Computed values

Compound, Symmetry, System, Functional, Lowest Γ-point phonon frequency excluding acoustic modes (imaginary reported as negative) [cm^-1]
tetragonal SrTiO3, I4/mcm, +3.6% shear strain between [110] and [001], DFT (LDA), 65.33